Calculated properties

[DFT (r2SCAN)] CuTiAs2 (P4/nmm): reflectivity (450 nm) = 51 %, reflectivity (550 nm) = 54 %, reflectivity (633 nm) = 58 %, reflectivity (650 nm) = 59 %
[DFT (r2SCAN)] AlAu4 (Cmmm): reflectivity (450 nm) = 67 %, reflectivity (550 nm) = 79 %, reflectivity (633 nm) = 79 %, reflectivity (650 nm) = 80 %
[DFT (r2SCAN)] HfCoRu2B (P4/mmm): reflectivity (450 nm) = 51 %, reflectivity (550 nm) = 48 %, reflectivity (633 nm) = 47 %, reflectivity (650 nm) = 47 %
[DFT (r2SCAN)] Ca3NiIn3Si2 (P-62m): reflectivity (450 nm) = 49 %, reflectivity (550 nm) = 57 %, reflectivity (633 nm) = 58 %, reflectivity (650 nm) = 58 %
[DFT (r2SCAN)] CuAg8Ga2 (C2/m): reflectivity (450 nm) = 69 %, reflectivity (550 nm) = 73 %, reflectivity (633 nm) = 79 %, reflectivity (650 nm) = 80 %
[DFT (r2SCAN)] Mn6TmGe6 (P6/mmm): reflectivity (450 nm) = 46 %, reflectivity (550 nm) = 49 %, reflectivity (633 nm) = 55 %, reflectivity (650 nm) = 54 %
[DFT (r2SCAN)] GaPt3Rh (Cmcm): reflectivity (450 nm) = 61 %, reflectivity (550 nm) = 66 %, reflectivity (633 nm) = 67 %, reflectivity (650 nm) = 67 %
[DFT (r2SCAN)] ZnSrBaGe (F-43m): reflectivity (450 nm) = 68 %, reflectivity (550 nm) = 56 %, reflectivity (633 nm) = 53 %, reflectivity (650 nm) = 54 %
[DFT (r2SCAN)] BeVH (Cmcm): reflectivity (450 nm) = 51 %, reflectivity (550 nm) = 54 %, reflectivity (633 nm) = 58 %, reflectivity (650 nm) = 59 %
[DFT (r2SCAN)] In3Cu2IrMg3 (P-62m): reflectivity (450 nm) = 64 %, reflectivity (550 nm) = 69 %, reflectivity (633 nm) = 67 %, reflectivity (650 nm) = 68 %
[r2SCAN+rVV10] Bi5Y6Se (C2/m): reflectivity (450 nm) = 39 %, reflectivity (550 nm) = 41 %, reflectivity (633 nm) = 40 %, reflectivity (650 nm) = 40 %
[DFT (r2SCAN)] TaTi4Hf3N8 (R-3m): reflectivity (450 nm) = 56 %, reflectivity (550 nm) = 80 %, reflectivity (633 nm) = 87 %, reflectivity (650 nm) = 88 %
[DFT (r2SCAN)] ZrNbZn4 (F-43m): reflectivity (450 nm) = 46 %, reflectivity (550 nm) = 52 %, reflectivity (633 nm) = 52 %, reflectivity (650 nm) = 53 %
[DFT (r2SCAN)] Al3ZnPd (Cmce): reflectivity (450 nm) = 75 %, reflectivity (550 nm) = 73 %, reflectivity (633 nm) = 73 %, reflectivity (650 nm) = 72 %
[DFT (r2SCAN)] Y2Pd2Ag (P4/mbm): reflectivity (450 nm) = 44 %, reflectivity (550 nm) = 47 %, reflectivity (633 nm) = 50 %, reflectivity (650 nm) = 52 %
[DFT (r2SCAN)] MgPd4Au (Cmmm): reflectivity (450 nm) = 55 %, reflectivity (550 nm) = 60 %, reflectivity (633 nm) = 63 %, reflectivity (650 nm) = 64 %